Calculated properties

According to r²SCAN, of the electrons alone, at long wavelengths, BaC6Te (R3c, rhombohedral) has an optical birefringence of 0.122 and an optical refractive index of 2.154.

According to HSEsol, of the electrons alone, at long wavelengths, RbTlHg2Cl6 (P4/mmm, tetragonal) has an optical birefringence of 0.112 and an optical refractive index of 1.954.

According to r²SCAN, of the electrons alone, at long wavelengths, La2Zr3O9 (P-1, triclinic) has an optical birefringence of 0.036 and an optical refractive index of 2.158.

According to r²SCAN+U, of the electrons alone, at long wavelengths, Ta9VO25 (I-4, tetragonal) has an optical birefringence of 0.085 and an optical refractive index of 2.174.

At the r²SCANh, of the electrons alone, at long wavelengths level, NaTiOF3 (P21/c) shows an optical birefringence of 0.304 and an optical refractive index of 1.663.

According to r²SCAN, of the electrons alone, at long wavelengths, MgBe3GeN4 (P3m1, trigonal) has an optical birefringence of 0.150 and an optical refractive index of 2.223.

According to r²SCAN, of the electrons alone, at long wavelengths, LuPO4 (P6222, hexagonal) has an optical birefringence of 0.082 and an optical refractive index of 1.676. In the lab, LuPO4 (I41/amd) shows a refractive index of 1.675 (at 589 nm, in the basal plane).

At the r²SCANh, of the electrons alone, at long wavelengths level, AuScS2 (Pnma, orthorhombic) shows an optical birefringence of 0.378 and an optical refractive index of 2.803.

At the HSEsol, of the electrons alone, at long wavelengths level, Li2Zr3Pt2AuIn3 (I-4m2) shows an optical birefringence of 0.023 and an optical refractive index of 4.075.

According to r²SCAN, of the electrons alone, at long wavelengths, Sr2PaP3 (C2/m, monoclinic) has an optical birefringence of 0.280 and an optical refractive index of 3.147.

According to r²SCANh, of the electrons alone, at long wavelengths, TiTaO3N (P212121, orthorhombic) has an optical birefringence of 0.090 and an optical refractive index of 2.674.

At the r²SCAN, of the electrons alone, at long wavelengths level, CaBi2Te4 (R-3m, rhombohedral) shows an optical birefringence of 0.650 and an optical refractive index of 3.729.

At the r²SCAN0, of the electrons alone, at long wavelengths level, Rb2PbF6 (P-3m1, trigonal) shows an optical birefringence of 0.020 and an optical refractive index of 1.460.

According to r²SCAN+U, of the electrons alone, at long wavelengths, TiWO5 (I-4, tetragonal) has an optical birefringence of 0.053 and an optical refractive index of 2.374.

According to r²SCAN, of the electrons alone, at long wavelengths, TaO(AsO4) (C2, monoclinic) has an optical birefringence of 0.091 and an optical refractive index of 2.035.

At the r²SCAN, of the electrons alone, at long wavelengths level, HBO2 (P21) shows an optical birefringence of 0.092 and an optical refractive index of 1.649. Measurements on HBO2 (phase not stated) find a refractive index of 1.619 (at 589 nm).

According to r²SCAN, of the electrons alone, at long wavelengths, LiTiNbO5 (Cmc21, orthorhombic) has an optical birefringence of 0.094 and an optical refractive index of 2.158.

At the r²SCANh, of the electrons alone, at long wavelengths level, BeThO3 (Pm-3m, cubic) shows an optical birefringence of 0.000 and an optical refractive index of 2.258.

At the r²SCAN, of the electrons alone, at long wavelengths level, Li2I3 (C2/m, monoclinic) shows an optical birefringence of 0.622 and an optical refractive index of 2.119.

According to HSE06, of the electrons alone, at long wavelengths, LaTa3O6 (P6322, hexagonal) has an optical birefringence of 0.857 and an optical refractive index of 2.687.

At the r²SCAN, of the electrons alone, at long wavelengths level, ordered Hf0.125Zr0.875O2 (I-4m2, tetragonal) shows an optical birefringence of 0.128 and an optical refractive index of 2.242.

According to r²SCAN, of the electrons alone, at long wavelengths, CaCdF4 (I41/amd, tetragonal) has an optical birefringence of 0.002 and an optical refractive index of 1.550.

At the HSE06, on the structure from r²SCAN+U, of the electrons alone, at long wavelengths level, β-Cu2V2O7 (C2/c) shows an optical birefringence of 0.200 and an optical refractive index of 2.022. In experiments on Cu2V2O7 (C2/c), the refractive index is 2.055 (β, at 589 nm).

At the PBE0, of the electrons alone, at long wavelengths level, Sr2SF2 (P-3m1, trigonal) shows an optical birefringence of 0.067 and an optical refractive index of 1.718.

At the r²SCAN, of the electrons alone, at long wavelengths level, ScAlF6 (R-3, rhombohedral) shows an optical birefringence of 0.003 and an optical refractive index of 1.436.

According to r²SCANh, of the electrons alone, at long wavelengths, Tl2BaO4 (P21/m, monoclinic) has an optical birefringence of 0.163 and an optical refractive index of 2.156.

According to r²SCANh, of the electrons alone, at long wavelengths, Ga4GeTe4 (I-4, tetragonal) has an optical birefringence of 0.020 and an optical refractive index of 3.138.

According to PBE0, of the electrons alone, at long wavelengths, SrClF3 (P-6m2, hexagonal) has an optical birefringence of 0.228 and an optical refractive index of 1.482.

According to HSE06, on the structure from r²SCAN+U, of the electrons alone, at long wavelengths, Bi25FeO39 (P1, triclinic) has an optical birefringence of 0.013 and an optical refractive index of 2.348.

At the HSE06, of the electrons alone, at long wavelengths level, ordered Zr0.875Ti0.125NbO3N (P1, triclinic) shows an optical birefringence of 0.215 and an optical refractive index of 2.521.

According to r²SCAN, of the electrons alone, at long wavelengths, Sr2Mg2O(BO3)2 (R-3m, rhombohedral) has an optical birefringence of 0.119 and an optical refractive index of 1.605.

According to HSE06, on the structure from r²SCAN+U, of the electrons alone, at long wavelengths, LiNbO3-type FeScO3 has an optical birefringence of 0.066 and an optical refractive index of 2.221.